DFT results

IrAsTe (Pmn21) was studied in r2SCAN meta-GGA, where its B0 equals 145 GPa. MgBeMn2Te4 (Cm) was studied in GGA-PBEsol, where its B0 equals 42 GPa. Within MACE-MPA-0 (machine-learned potential), Ag4Cu2Sn2SOTe6 (Cm) is found to have a B0 of 39 GPa. Within optPBE-vdW, Mg2InSbO6 (R3) is found to have a B0 of 147 GPa. Within GGA-PBEsol, MoRh6Ga (P4/mmm) is found to have a B0 of 274 GPa. Within HISS, Al5PtPd2 (I4/mmm) is found to have a B0 of 157 GPa. LiTaPtZn (F-43m) was studied in GGA-PBEsol, where its B0 equals 174 GPa. Within PET-OMat-S (machine-learned potential), CuIn4MnSe8 (R3m) is found to have a B0 of 54 GPa. Within GGA-PBEsol, GdCoIn5 (P4/mmm) is found to have a B0 of 77 GPa. SrNiSi2 (Cmcm) was studied in SevenNet-l3i5 (machine-learned potential), where its B0 equals 80 GPa. IrNiFe2Ag3 (Cm) was studied in SevenNet-l3i5 (machine-learned potential), where its B0 equals 141 GPa. Within PET-OMat-S (machine-learned potential), TaFeGa5 (P4/mmm) is found to have a B0 of 116 GPa. Within r2SCAN meta-GGA, BeHg3S2Te2 (R3m) is found to have a B0 of 51 GPa. Within GGA-PBEsol, Ta3WTi2C6 (P-3m1) is found to have a B0 of 322 GPa. V5MoSi2 (P-4m2) was studied in PET-OMat-S (machine-learned potential), where its B0 equals 183 GPa. Within GGA-PBEsol, La2Rh4FeBi3 (P-4m2) (remark: not the ground state) is found to have a B0 of 119 GPa. V3IrN (Pm-3m) was studied in GGA-PBEsol, where its B0 equals 288 GPa. Within vdW-DF2, HfIrSi (Pnma) is found to have a B0 of 182 GPa. Within r2SCAN meta-GGA, Mg2Cd3SSe4 (Imm2) is found to have a B0 of 53 GPa. Within PET-MAD-S 1.6 (machine-learned potential), BaMgBiF (P4/nmm) is found to have a B0 of 37 GPa. LaCo2SiN (Cmcm) was studied in MACE-MPA-0 (machine-learned potential), where its B0 equals 131 GPa. Within SevenNet-0+D3(BJ) (machine-learned potential), C2H14F4O5SeZr (P-1) is found to have a B0 of 21 GPa. SnSi5C2 (Pmm2) was studied in GFN1-xTB (tight binding) (remark: doubtful: it relaxed to a cell whose proportions differ from the given one's by over 8%), where its B0 equals 134 GPa. Within MACE-MPA-0 (machine-learned potential), Ni2Au3CuSn6 (P-31m) is found to have a B0 of 82 GPa.